- Pt6Ni2Nb in P-31m: DFT-PBE ρ_calc 17.14 g/cm3, formation energy with respect to competing phases 52 meV/atom, cohesive energy (E_coh) 5.83 eV per atom, total DOS at the Fermi energy 0.80 per eV per atom
- dicopper sulfate in Fddd: DFT-r2SCAN ρ_calc 4.21 g/cm3, formation energy with respect to competing phases 73 meV/atom, cohesive energy (E_coh) 4.13 eV per atom; vs experiment: density 3.605 g/cm³
- CuSiBSe4 in I-4: DFT-r2SCAN ρ_calc 4.96 g/cm3, formation energy with respect to competing phases 108 meV/atom, cohesive energy (E_coh) 3.80 eV per atom
- Co5Ir3P4 in P-42m: DFT-PBE ρ_calc 10.82 g/cm3, formation energy with respect to competing phases 43 meV/atom, cohesive energy (E_coh) 5.55 eV per atom, total DOS at the Fermi energy 0.48 per eV per atom
- CrB-type ZrAl in Cmcm: DFT-r2SCAN ρ_calc 5.00 g/cm3, formation energy with respect to competing phases 21 meV/atom, cohesive energy (E_coh) 5.16 eV per atom, total DOS at the Fermi energy 0.58 per eV per atom; vs experiment: density 5.022 g/cm³ (X-ray density)
- BeAl2S4 in Fd-3m: r2SCAN+rVV10 ρ_calc 2.78 g/cm3, formation energy with respect to competing phases 4 meV/atom, cohesive energy (E_coh) 4.63 eV per atom
- CuLaSe2 in P21/c: DFT-r2SCAN ρ_calc 6.40 g/cm3, formation energy with respect to competing phases -17 meV/atom, cohesive energy (E_coh) 4.77 eV per atom; vs experiment: density 6.65 g/cm³ (monoclinic, X-ray)
- SnPbSrF6 in Aem2: r2SCAN+rVV10 ρ_calc 6.07 g/cm3, formation energy with respect to competing phases 2 meV/atom, cohesive energy (E_coh) 4.65 eV per atom
- Ca2FeO3I in P4/nmm: r2SCAN+U+rVV10 ρ_calc 4.38 g/cm3, formation energy with respect to competing phases 11 meV/atom
- CsSi3P3 in P2/m: r2SCAN+rVV10 ρ_calc 2.78 g/cm3, cohesive energy (E_coh) 4.07 eV per atom
- CdNa2SiO4 in I-4: DFT-PBEsol ρ_calc 3.79 g/cm3
- Lu2CaO4 in Fd-3m: DFT-PBEsol ρ_calc 7.31 g/cm3; vs experiment: Lu2CaO4 (CaFe2O4 type, Pnma): density 8.09 g/cm³ (single crystal, X-ray diffraction)
- Pb2Hf2B in P-3m1: DFT-r2SCAN ρ_calc 11.90 g/cm3, cohesive energy (E_coh) 5.20 eV per atom, total DOS at the Fermi energy 0.75 per eV per atom
- Co5MnGe2 in P4/mmm: DFT-r2SCAN ρ_calc 8.95 g/cm3, formation energy with respect to competing phases 10 meV/atom, cohesive energy (E_coh) 4.46 eV per atom, total DOS at the Fermi energy 0.62 per eV per atom
- In2Hf2N in P-3m1: DFT-r2SCAN ρ_calc 10.97 g/cm3, formation energy with respect to competing phases 130 meV/atom, cohesive energy (E_coh) 5.26 eV per atom, total DOS at the Fermi energy 0.50 per eV per atom
- AlNaGe2O6 in P1: DFT-r2SCAN ρ_calc 3.03 g/cm3, formation energy with respect to competing phases 53 meV/atom, cohesive energy (E_coh) 5.15 eV per atom
- PtLa in Cmcm: r2SCAN+rVV10 ρ_calc 11.14 g/cm3, formation energy with respect to competing phases -95 meV/atom, cohesive energy (E_coh) 6.41 eV per atom, total DOS at the Fermi energy 0.73 per eV per atom
- Pb3AgSe4 in I4/mcm: r2SCAN+rVV10 ρ_calc 7.99 g/cm3, formation energy with respect to competing phases 56 meV/atom, cohesive energy (E_coh) 3.38 eV per atom, total DOS at the Fermi energy 0.40 per eV per atom
- 1T-zirconium disulphide: r2SCAN+rVV10 ρ_calc 3.76 g/cm3, formation energy with respect to competing phases -55 meV/atom, cohesive energy (E_coh) 5.84 eV per atom; vs experiment: density 3.82 g/cm³ (pycnometry), cohesive energy 5.98 eV per atom (heats of formation)
- ZnRaOSe in Cmcm: DFT-r2SCAN ρ_calc 7.24 g/cm3, formation energy with respect to competing phases 28 meV/atom, cohesive energy (E_coh) 3.99 eV per atom
- LuNaO2 in P63/mmc: DFT-r2SCAN ρ_calc 7.21 g/cm3, formation energy with respect to competing phases 25 meV/atom, cohesive energy (E_coh) 5.81 eV per atom
- zinc monoxide in P4/nmm: r2SCAN+rVV10 ρ_calc 6.12 g/cm3, formation energy with respect to competing phases 332 meV/atom, cohesive energy (E_coh) 3.60 eV per atom; vs experiment: ZnO (hexagonal, P63mc): cohesive energy 3.7563 eV per atom (0 K); ZnO (zincite, P63mc): density 5.7 g/cm³
- Al2MgSiO6 in R3: DFT-r2SCAN ρ_calc 3.96 g/cm3, formation energy with respect to competing phases 111 meV/atom, cohesive energy (E_coh) 6.13 eV per atom
- Ir2RbSi2 in I4/mmm: DFT-r2SCAN ρ_calc 8.02 g/cm3, cohesive energy (E_coh) 5.37 eV per atom, total DOS at the Fermi energy 0.363 per eV per atom